Computed values

B2GP-PLYP-D3(BJ)//ωB97X-D3(BJ) predicts that dissociative attachment of an electron to an isolated Os(OH) molecule yielding OH⁻ and atomic Os (remark: not checked against measurements; includes a large, rough spin-orbit shift) has a thermochemical threshold energy at 0 K of 1.90 eV. CCSD(T)//ωB97X-D3(BJ) gives the F⁻ + IrHF⁺ ion-pair channel of gas-phase IrHF2 under electron impact (remark: not checked against measurements) a thermochemical threshold energy at 0 K of 10.82 eV. r2SCAN-D4//ωB97X-D3(BJ) gives the gas-phase dissociative electron attachment e⁻ + ZnCl(iPr-amd) → ZnCl⁻ + iPr-amd (iPr-amd: N,N'-diisopropylacetamidinato) (remark: not checked against measurements) a thermochemical threshold energy at 0 K of 1.57 eV. r2SCAN-D4//ωB97X-D3(BJ) gives dissociative ionization of gaseous CH2FCHF2 into CHF2CH2 + F⁺ + 2 e⁻ by electron impact (parent molecule: 1,1,2-trifluoroethane) a thermochemical threshold energy at 0 K of 22.08 eV. ωB97M-V//ωB97X-D3(BJ) predicts that the gas-phase dissociative electron attachment e⁻ + IrMeF3 → IrMeF2⁻ + F (remark: not checked against measurements; a ground state's spin is unsure) has a thermochemical threshold energy at 0 K of 0.48 eV. ωB97M-V//ωB97X-D3(BJ) predicts that the gas-phase dissociative electron attachment e⁻ + ZnEt(NCO) → ZnEt⁻ + NCO (remark: not checked against measurements) has a thermochemical threshold energy at 0 K of 3.77 eV. PBE0-D3(BJ)//ωB97X-D3(BJ) gives the gas-phase DI channel e⁻ + RuCl4 → 2e⁻ + RuCl3⁺ + Cl (remark: not checked against measurements; a ground state's spin is unsure) a thermochemical threshold energy at 0 K of 11.92 eV. PBE0-D3(BJ)//ωB97X-D3(BJ) gives the gas-phase dissociative ionization e⁻ + CHCl3 → CHCl2 + Cl⁺ + 2 e⁻ a thermochemical threshold energy at 0 K of 16.03 eV. r2SCAN-D4//ωB97X-D3(BJ) predicts that the gas-phase dissociative ionization e⁻ + AlH(SMe) → Al(SMe)⁺ + H + 2 e⁻ (remark: not checked against measurements) has a thermochemical threshold energy at 0 K of 10.05 eV. B2GP-PLYP-D3(BJ)//ωB97X-D3(BJ) gives dissociative ionization of gaseous ReH2 into ReH + H⁺ + 2 e⁻ by electron impact (remark: not checked against measurements; a ground state's spin is unsure) a thermochemical threshold energy at 0 K of 16.03 eV. PBE0-D3(BJ)//ωB97X-D3(BJ) gives the gas-phase dissociative electron attachment e⁻ + TiCpMe2 → TiCpMe⁻ + CH3 (remark: not checked against measurements; a ground state's spin is unsure) a thermochemical threshold energy at 0 K of 2.10 eV. ωB97M-V//ωB97X-D3(BJ) gives the gas-phase dissociative ionization e⁻ + BCl3(thf) → BCl2(thf) + Cl⁺ + 2 e⁻ (thf: tetrahydrofuran) (remark: not checked against measurements) a thermochemical threshold energy at 0 K of 18.12 eV. PBE0-D3(BJ)//ωB97X-D3(BJ) predicts that the gas-phase dissociative electron attachment e⁻ + Hf(NMe2)(OEt) → Hf(OEt) + NMe2⁻ (remark: not checked against measurements) has a thermochemical threshold energy at 0 K of 3.37 eV. r2SCAN-D4//ωB97X-D3(BJ) predicts that the gas-phase ion-pair formation e⁻ + Zn(allyl)2 → Zn(allyl)⁺ + allyl⁻ + e⁻ (remark: not checked against measurements) has a thermochemical threshold energy at 0 K of 8.76 eV. r2SCAN-D4//ωB97X-D3(BJ) gives the gas-phase dissociative ionization e⁻ + GeH3Me → GeH2Me⁺ + H + 2 e⁻ (remark: not checked against measurements) a thermochemical threshold energy at 0 K of 10.92 eV. r2SCAN-D4//ωB97X-D3(BJ) gives the gas-phase dissociative ionization e⁻ + MgCl(OEt) → Mg(OEt)⁺ + Cl + 2 e⁻ (remark: not checked against measurements) a thermochemical threshold energy at 0 K of 12.06 eV.